Simulation summary

Crystal & Symmetry & Theory & E$_f$ [eV per atom] \\
\hline
cesium osmium oxide (CsOsO$_3$) & P$\bar{6}$m2 & r2SCAN meta-GGA & -1.4 \\